crystal	space group	method	result
Sb4(AsN2)(N3)11	P1	r²SCAN+rVV10	net magnetization 0.0 μB/atom
(10-1) Na3Sr2CaIn3O9 surface	C2	DFT-r2SCAN	surface energy per unit area 0.7 J/m²
YCF	C2/m	DFT-r2SCAN	calculated band gap Eg 0.0 eV
Tl2Pd2O7	Fd-3m	DFT-r2SCAN	shear modulus G 88.8 GPa; Young's modulus of elasticity 231 GPa
LiSrAlN2	P21/c	DFT-HSE06	calculated band gap Eg 3.5 eV
Co3Ga2Ge2	Cmmm	DFT-r2SCAN	formation energy from the elements 0.0 eV/atom
CuAlSi2O6	C2/c	derived from HSE06, and from the study of self-trapping (r²SCAN, with the carrier's self-interaction removed), with any spin-orbit correction	calculated conduction band minimum relative to the small hole polaron level, with any spin-orbit correction to Eg 1.69 eV
KNaSr3Ir8Si8	I4mm	DFT-r2SCAN	D_calc 8.67 g/cm³; decomposition energy ΔEd (compound minus competing phases) 17 meV per atom; E_coh per atom 5.67 eV/atom; electronic density of states at the Fermi level N(EF) 0.28 per eV per atom